{"formula": "gallium mononitride", "case": "pair made of fluorine replacing nitrogen and a missing gallium atom (F_N–V_Ga), charge +1, spin 1, about Cs symmetry, nucleus: Ga with 4 N at 1.92 to 1.95 Å, 1.92 Å from the atom with the most spin, mean of 2 alike", "xc": "r2SCAN on HSE06 geometries", "remark": "the ground state is unsure; the isotropic part lacks core polarization; in a test radical the isotropic part was over 25% off the all-electron value", "⁶⁹Ga isotropic hyperfine coupling [MHz]": -52.7, "⁶⁹Ga anisotropic hyperfine parameter b (A∥ = a + 2b) [MHz]": -0.40}